Calculated properties

crystal & space group & case & functional & remark & substitution energy [eV] \\
\hline
Fe$_{2}$KRbSe$_{4}$ & C2 & Ni at the Fe position (site 2 of 2), 1-in-8 replacement & r2SCAN+rVV10 & - & 1.0 \\
full-Heusler AlCo$_{2}$Mn & - & Bi at the Mn position, 1-in-8 replacement & BEEF-vdW & doubtful: it includes the strain energy of another functional's geometry & 2.7 \\
Al$_{2}$Ga$_{2}$Sr$_{3}$ & C2/m & Cd at the Al position, 1-in-8 replacement & HSE & - & 0.3 \\
InGaZnO4 & R3m & Cr substituting for In, 1 in 4 & r²SCAN & - & -1.1 \\
Bi$_{2}$Hf$_{3}$Pd$_{4}$Sb$_{2}$ & Fmm2 & Ta at the Hf position (site 2 of 2), 1-in-9 replacement & HSE & - & 2.5 \\
B$_{4}$HfY & P$\bar{3}$m1 & Zr at the Hf position, 1-in-9 replacement & r2SCAN+SOC & doubtful: it includes the strain energy of another functional's geometry & 0.1 \\
Al$_{2}$CeZn$_{2}$ & I4/mmm & Ag at the Zn position, 1-in-10 replacement & PET-OMat-S (machine-learned potential) & - & 0.3 \\
CaGe$_{2}$PdPt & I$\bar{4}$m2 & Ni at the Pd position, 1-in-5 replacement & r2SCAN+rVV10 & - & 0.4 \\
AuY$_{2}$Zn$_{7}$ & C222 & Al at the Zn position (site 2 of 5), 1-in-21 replacement & r²SCAN & - & -0.3 \\
Ca2Pd6As3 & P31m & Cd substituting for Ca, 1 in 6 & HSE & - & 2.5 \\
CaCl$_{6}$Li$_{2}$Mg & R3 & Sb at the Mg position, 1-in-4 replacement & r²SCAN & - & 5.5 \\
O$_{4}$Sc$_{2}$Sr & Fd$\bar{3}$m & Hg at the Sc position, 1-in-8 replacement & optB88-vdW & doubtful: it includes the strain energy of another functional's geometry & 9.3 \\
ordered Cd$_{0.25}$Zn$_{0.75}$Te & P1 & Al at the Cd position, 1-in-4 replacement & DFT-LDA & doubtful: it includes the strain energy of another functional's geometry & 0.6 \\
ordered Ta$_{0.875}$Nb$_{0.125}$N & C2 & O at the N position (site 4 of 4), 1-in-24 replacement & GGA-PBEsol & - & -0.5 \\
Ir$_{2}$Ni$_{8}$Zn & C2/m & Ag at the Ir position, 1-in-6 replacement & PET-OMat-S (machine-learned potential) & - & 1.1 \\
S$_{2}$Se$_{2}$SnV & P$\bar{3}$m1 & In at the Sn position, 1-in-4 replacement & r2SCAN+D3(BJ) & - & 0.3 \\